## reconstruction of clean monoclinic HfO2(001) in which S was then put in place of O at 2.8 per nm², recoil ejection of HfS from the surface, kick away from the surface along its normal, on HfS as a whole incl. bridging ligands, 4 Hf-O, 1 Hf-S and 1 S-Hf anchoring bonds, Hf 1.16 Å below the topmost atom, 1.06 nm² cell, 0 K
r2SCAN results
average Hf-O bond length to the surface before the kick: 2.08 Å
Hf–S bond length to the surface before the recoil: 2.93 Å
S–Hf bond length to the surface before the recoil: 2.44 Å
d(Hf-S) within the group, prior to the kick: 2.54 Å
net Bader charge on the group before the kick: 1.35 e
Bader charge on the kicked Hf atom before the kick: 2.50 e